Simulation summary

Crystal; Space group; Case; Functional; Remark; Result
rhombohedral MgScInSiO₆; R3; at the lattice parameters of MgAlInSiO₆; BEEF-vdW; doubtful; directional harmonic mean hole mass ⟨1/mh*⟩⁻¹ 3.149 m_e
orthorhombic Ag₂AsOF₅; Imm2; -; WC; doubtful; directional harmonic mean hole mass ⟨1/mh*⟩⁻¹ 8.997 m_e
monoclinic Bi₂SnGeSb₂Te₈; Pm; -; vdW-DF2; -; directional harmonic mean hole mass ⟨1/mh*⟩⁻¹ 0.125 m_e
monoclinic B₄SbAsP₂; Pm; -; GFN1-xTB (tight binding); -; directional harmonic mean hole mass ⟨1/mh*⟩⁻¹ 0.256 m_e
orthorhombic SrCuInS₃; Cmcm; -; PBEsol; doubtful; directional harmonic mean hole mass ⟨1/mh*⟩⁻¹ 0.745 m_e
Ga4CO4; Cmc21; -; TPSS; doubtful; directional harmonic mean hole mass ⟨1/mh*⟩⁻¹ 0.927 m_e
tetragonal Ti₂Au₂AlTl; P4̄m2; -; r2SCAN; -; "directional harmonic mean hole mass ⟨1/mh*⟩⁻¹ 0.928 m_e; shear modulus (VRH average) 47.72 GPa; modulus of elasticity (Hill average) 126.5 GPa; single-crystal elastic constant C11 195.1 GPa; single-crystal elastic constant C12 70.67 GPa"
LiS; P63/mmc; +1.5% biaxial strain in the (0001) plane; vdW-DF3-opt1; -; directional harmonic mean hole mass ⟨1/mh*⟩⁻¹ 0.884 m_e